compound	system	functional	remark	E<sub>removal</sub> (easiest site found, any ligands from the surface) [eV]
otherwise bare NiSi(010) slab (Pnma, with b the smallest lattice parameter) carrying 7.1 I adatoms per nm²	removal of one surface atom as NiI(g), 1.13 nm² supercell	r²SCAN+rVV10	not checked against measurements; a rebuilt layer, which a real surface needn't reach; an upper bound; the starting surface has a lower form	5.11
Mo(110), with half a layer of O in threefold hollows (2×1), after adsorbing 3.6 F per nm²	removal of one surface atom as MoO2F2(g), 1.12 nm² cell	r²SCAN+rVV10	not checked against measurements; an upper bound	7.73
initially bare amorphous Al2O3, after adsorbing 2.7 HCl per nm²	removal of one surface atom as AlCl3(g), 1.11 nm² cell	HSE06//r²SCAN+rVV10	not checked against measurements; a rebuilt layer, which a real surface needn't reach; an upper bound; one patch of a glass that a learned potential made	6.54
silicon (111) surface, fully hydrogen-terminated with one H per top Si atom, after adsorbing 1.7 HF per nm²	removal of one surface atom as SiHF2(g), 1.15 nm² supercell	rev-vdW-DF2//r²SCAN+rVV10	not checked against measurements; a rebuilt layer, which a real surface needn't reach; an upper bound	3.07
F/Cu(111) with 6.1 F atoms nm⁻² adsorbed on the originally clean surface	removal of one surface atom as Cu(g), 0.66 nm² supercell	RPBE//r²SCAN+rVV10	not checked against measurements; an upper bound	3.16
rearranged form of amorphous Si3N4 with NH2 and NH, after adsorbing 3.4 HCl per nm²	removal of one surface atom as NH3(g), 1.16 nm² cell	r²SCAN+rVV10	not checked against measurements; a rebuilt layer, which a real surface needn't reach; an upper bound; one patch of a glass that a learned potential made	0.90
TiN (100) surface, bare before adsorption, with 11.2 × 10¹⁴ O atoms/cm² adsorbed	removal of one surface atom as TiO2(g), 0.71 nm² supercell	rev-vdW-DF2//r²SCAN+rVV10	not checked against measurements; a rebuilt layer, which a real surface needn't reach; an upper bound; the slab may be too thin	8.47
O/Ru(0001) with 23.8 O atoms nm⁻² adsorbed on the originally clean surface	removal of one surface atom as RuO(g), 0.76 nm² supercell	RPBE//r²SCAN+rVV10	not checked against measurements; a rebuilt layer, which a real surface needn't reach; an upper bound; r2SCAN+rVV10's magnetism here may be an artefact	3.92
fluorinated rutile SnO2(110), with 4.7 terminal F and 4.7 bridging F per nm², after replacing 4.7 O per nm² by 2 F each	removal of one surface atom as SnF4(g), 1.29 nm² cell	HSE06//r²SCAN+rVV10	not checked against measurements; a rebuilt layer, which a real surface needn't reach; an upper bound; sensitive to the slab's thickness	0.75
H/Ni(111) with 4.8 H atoms nm⁻² adsorbed on the originally clean surface	removal of one surface atom as Ni(g), 0.62 nm² supercell	rev-vdW-DF2//r²SCAN+rVV10	not checked against measurements; an upper bound; its electronic state is in doubt	5.93
rearranged F-bearing amorphous SiO<sub>2</sub> surface at an adsorbed HF coverage of 1.4 nm⁻²	removal of one surface atom as SiF4(g), 1.45 nm² supercell	RPBE//r²SCAN+rVV10	not checked against measurements; a rebuilt layer, which a real surface needn't reach; an upper bound; one patch of a glass that a learned potential made	1.65
HBr/a-HfO<sub>2</sub> (coverage 2.5 nm⁻², clean starting surface)	removal of one surface atom as H2O(g), 1.20 nm² supercell	r²SCAN+rVV10	not checked against measurements; a rebuilt layer, which a real surface needn't reach; an upper bound; one patch of a glass that a learned potential made	1.59
O/diamond(100), coverage 4.0 O nm⁻², adsorbed on the clean 2×1 reconstruction with symmetric dimers	removal of one surface atom as CO2(g), 1.01 nm² supercell	RPBE//r²SCAN+rVV10	not checked against measurements; a rebuilt layer, which a real surface needn't reach; an upper bound; its electronic state is in doubt; r2SCAN+rVV10's magnetism here may be an artefact	0.79
NiAl (110) surface, bare before adsorption, with 4.3 × 10¹⁴ I atoms/cm² adsorbed	removal of one surface atom as Ni(g), 0.92 nm² supercell	rev-vdW-DF2//r²SCAN+rVV10	not checked against measurements; an upper bound	5.69
initially bare AlN(10-10), after replacing 4.3 N per nm² by 3 F each	removal of one surface atom as AlF3(g), 0.93 nm² cell	RPBE//r²SCAN+rVV10	not checked against measurements; a rebuilt layer, which a real surface needn't reach; an upper bound	2.46
initially bare Rh(100), after adsorbing 20.9 O per nm²	removal of one surface atom as RhO2(g), 1.15 nm² cell	r²SCAN+rVV10	not checked against measurements; a rebuilt layer, which a real surface needn't reach; an upper bound; its electronic state is in doubt; r2SCAN+rVV10's magnetism here may be an artefact; this coverage is unstable against its neighbours, or a lower structure was missed	6.99
initially bare MgO(100), after adsorbing 11.4 HF per nm²	removal of one surface atom as MgF2(g), 1.41 nm² cell	HSE06//r²SCAN+rVV10	not checked against measurements; a rebuilt layer, which a real surface needn't reach; an upper bound	5.02
hydroxylated cubic bixbyite Y<sub>2</sub>O<sub>3</sub>(111) (initial bridging OH density 3.1 nm⁻²) at an adsorbed HF coverage of 4.1 nm⁻²	removal of one surface atom as H2O(g), 1.94 nm² supercell	HSE06//r²SCAN+rVV10	not checked against measurements; an upper bound	1.22
initially bare RuAl(110), after adsorbing 12.0 I per nm²	removal of one surface atom as AlI3(g), 1.00 nm² cell	RPBE//r²SCAN+rVV10	not checked against measurements; a rebuilt layer, which a real surface needn't reach; an upper bound; r2SCAN+rVV10's magnetism here may be an artefact	-0.22
initially bare Au(100), after adsorbing 11.9 Br per nm²	removal of one surface atom as AuBr3(g), 1.34 nm² cell	r²SCAN+rVV10	not checked against measurements; a rebuilt layer, which a real surface needn't reach; an upper bound	2.42
I/Ir(111) with 7.9 I atoms nm⁻² adsorbed on the originally clean surface	removal of one surface atom as IrI3(g), 0.76 nm² supercell	r²SCAN+rVV10	not checked against measurements; an upper bound	5.74
O/Al(100) with 12.6 O atoms nm⁻² adsorbed on the originally clean surface	removal of one surface atom as Al(g), 1.27 nm² supercell	r²SCAN+rVV10	not checked against measurements; a rebuilt layer, which a real surface needn't reach; an upper bound	6.07
β-Ga<sub>2</sub>O<sub>3</sub>(010) prehydroxylated to 5.8 terminal and 5.8 bridging OH per nm² and then covered with 4.4 adsorbed HCl per nm²	removal of one surface atom as GaCl3(g), 1.37 nm² supercell	r²SCAN+rVV10	not checked against measurements; an upper bound	3.69
initially bare cubic TaN(100), after adsorbing 5.2 Cl per nm²	removal of one surface atom as TaCl(g), 0.77 nm² cell	r²SCAN+rVV10	not checked against measurements; an upper bound; r2SCAN+rVV10's magnetism here may be an artefact; the starting surface has a lower form	8.38
hydroxylated wurtzite ZnO(0001) with 5.6 bridging OH per nm², in which 3.7 OH per nm² have been swapped for Br	removal of one surface atom as ZnBr2(g), 1.08 nm² supercell	rev-vdW-DF2//r²SCAN+rVV10	not checked against measurements; an upper bound; the polar slab has an unscreened field	3.68
(2×1)-reconstructed Si<sub>0.5</sub>Ge<sub>0.5</sub>(100) surface with every dimer atom capped by a single Cl, after adsorbing 3.3 × 10¹⁴ O atoms/cm²	removal of one surface atom as SiCl(g), 1.23 nm² supercell	rev-vdW-DF2//r²SCAN+rVV10	not checked against measurements; a rebuilt layer, which a real surface needn't reach; an upper bound; one random arrangement of the alloy	5.18
initially bare Pt(111), after adsorbing 11.2 Cl per nm²	removal of one surface atom as PtCl4(g), 0.80 nm² cell	r²SCAN+rVV10	not checked against measurements; a rebuilt layer, which a real surface needn't reach; an upper bound	2.92
rearranged form of bare C54-TiSi2(001), after adsorbing 3.8 Cl per nm²	removal of one surface atom as TiCl(g), 1.57 nm² supercell	RPBE//r²SCAN+rVV10	not checked against measurements; a rebuilt layer, which a real surface needn't reach; an upper bound	5.15
InP (110) surface, bare before adsorption, with 10.9 × 10¹⁴ Cl atoms/cm² adsorbed	removal of one surface atom as InCl3(g), 1.47 nm² supercell	r²SCAN+rVV10	not checked against measurements; a rebuilt layer, which a real surface needn't reach; an upper bound	2.27
initially bare CoSi2(111), ending in a Si-Co-Si trilayer, after adsorbing 24.6 F per nm²	removal of one surface atom as SiF4(g), 1.10 nm² supercell	r²SCAN+rVV10	not checked against measurements; a rebuilt layer, which a real surface needn't reach; an upper bound; r2SCAN+rVV10's magnetism here may be an artefact	0.09
H/Pd(111) with 5.1 H atoms nm⁻² adsorbed on the originally clean surface	removal of one surface atom as Pd(g), 0.79 nm² supercell	RPBE//r²SCAN+rVV10	not checked against measurements; an upper bound; its electronic state is in doubt; r2SCAN+rVV10's magnetism here may be an artefact	3.91
initially bare Ge(100), with buckled dimers (p(2×2)), after adsorbing 15.6 F per nm²	removal of one surface atom as GeF3(g), 1.28 nm² cell	HSE06//r²SCAN+rVV10	not checked against measurements; a rebuilt layer, which a real surface needn't reach; an upper bound	2.19